r2SCAN meta-GGA run on TiS2 (P63mc), sheet, 5 layers (remark: doubtful: the smearing may have much effect on the result) finished: conduction band minimum below the vacuum level = 5.8 eV
HSE06 hybrid DFT run on AgF (P63/mmc), (10-10) surface, 5.3 Å film (remark: doubtful: the cell's symmetry or starting geometry may have kept it from a lower structure) finished: conduction band minimum below the vacuum level = 5.3 eV
r²SCAN-L run on SnS (P4/nmm, No. 129), (001) slab, 11.8 Å thick finished: conduction band minimum below the vacuum level = 3.3 eV; vs experimental value: SnS (Pnma): electron affinity = 3.65 eV (single crystal, 300 K, XPS and IPES)
DFT (PBEsol) run on NiGeO₃ (R3̄, No. 148), (112̄0) slab, 4.9 Å thick finished: conduction band minimum below the vacuum level = 6.0 eV
HLE16 run on Ba₇Sb₄O (C2/m, No. 12), (001) slab, 9.7 Å thick finished: conduction band minimum below the vacuum level = 1.5 eV
HSE06 hybrid DFT run on GaB₂P₂Sb (P3m1, No. 156), (112̄0) slab, 9.0 Å thick finished: conduction band minimum below the vacuum level = 4.3 eV
r2SCAN meta-GGA run on CaSnO₃ (Pnma, No. 62), (100) slab, 5.7 Å thick finished: conduction band minimum below the vacuum level = 3.4 eV
r²SCAN+D3(BJ) run on K2NiF4-type Ca2SiO4 (I4/mmm), (100) surface, 7.1 Å film finished: conduction band minimum below the vacuum level = 1.1 eV
vdW-DF2 run on Cd2In2O5 (R3m), (11-20) surface, 7.1 Å film finished: conduction band minimum below the vacuum level = 5.6 eV
r2SCAN meta-GGA run on SrTcO₃ (C2/m, No. 12), (100) slab, 12.2 Å thick finished: conduction band minimum below the vacuum level = 2.9 eV
r²SCAN+D3(BJ)-ATM run on KHg₂AlS₄ (I222, No. 23), (010) slab, 11.2 Å thick finished: conduction band minimum below the vacuum level = 4.3 eV
GAM run on Sr2CN2F2 (P-3m1), (11-20) surface, 8.0 Å film finished: conduction band minimum below the vacuum level = 1.3 eV
LAK run on Cs2PoI6 (Fm-3m), (111) surface, 6.8 Å film finished: conduction band minimum below the vacuum level = 3.7 eV
r²SCAN+rVV10 run on CdAlCl₄ (P1̄, No. 2), nanosheet, 1L nanosheet finished: conduction band minimum below the vacuum level = 3.3 eV
HISS+SOC run on K2PbSnAs2 (P3m1), (11-20) surface, 8.4 Å film finished: conduction band minimum below the vacuum level = 2.6 eV
DFT (PBEsol) run on Ca₃Al₂O₆ (I4/mmm, No. 139), (101) slab, 10.8 Å thick finished: conduction band minimum below the vacuum level = 2.2 eV